First-principles data

- m-hafnium oxide, aluminum–copper complex (Al_Hf–Cuᵢ), charge +3, spin 1/2, about C1 symmetry, nucleus: Hf with 7 O at 2.02 to 2.21 Å, 2.18 Å from the atom with the most spin: DFT-HSE06 spin-up minus spin-down electron count in the atom's Voronoi cell -0.011 electrons, net p-electron spin within the atom's projector augmented-wave sphere -0.001 electrons, d-projected spin magnetization within the atom's PAW sphere -0.011 electrons
- 4H-silicon carbide [P6₃mc, no. 186], complex of a vanadium substitutional on silicon and interstitial carbon, 4H polytype, charge 0, spin 1/2, on the quasi-cubic site of Si, about Cs symmetry, nucleus: Si with 4 C at 1.86 to 1.90 Å, 2.96 Å from the atom with the most spin, mean of 2 alike: r²SCAN on HSE06 geometries spin-up minus spin-down electron count in the atom's Voronoi cell 0.011 electrons